{"formula": "α-cristobalite SiO2(101) with 4.9 single silanols per nm²", "case": "band of the antisymmetric deformation of CH3 bonded to N (the higher in wavenumber of 2 such; one mode per cell) at the reacting site before the step O-Hf(NEtMe)(OH)2* + H2O → O-Hf(OH)3* + HNEtMe (earlier: Hf(NEtMe)4 binds at O-H and loses NEtMe as HNEtMe, then H2O replaces the grafted group's NEtMe with OH, releasing HNEtMe (twice)), 1.6 nm² cell", "xc": "rev-vdW-DF2", "remark": "such values missed their lab check in r2SCAN+rVV10", "harmonic frequency ω [cm^-1]": 1455}